Computed values

Ba2AuAs (R-3m); DFT (r2SCAN); calculated bandgap energy: 0.8 eV
MgGa2SiAs4 (I-42m); DD-r²SCANH; calculated bandgap energy: 1.6 eV
ordered Zn0.75Cd0.25 (R-3m); DFT-PBEsol; calculated bandgap energy: 0.0 eV
ZrMo2VSi4 (Pmm2); HSEsol+SOC; calculated bandgap energy: 0.0 eV
NbVW (P-3m1), [0001]–[1-100] shear strain: +5.4%; DFT-PBEsol; calculated bandgap energy: 0.0 eV
ZnTe (P6422), +2.4% biaxial strain in the (11-20) plane, other dimensions held; hybrid DFT (HSE06); calculated bandgap energy: 1.1 eV; vs measured: unstrained ZnTe (phase not stated): band gap = 2.25 eV (direct, mainly room-temperature values)
Ga5P2As2Sb (R3m), -0.5% biaxial strain in the (10-10) plane; hybrid DFT (HSE06); calculated bandgap energy: 0.5 eV
V2S3 (vanadium(III) sulfide) (R-3c), P = 6 GPa; hybrid DFT (HSE06); calculated bandgap energy: 0.0 eV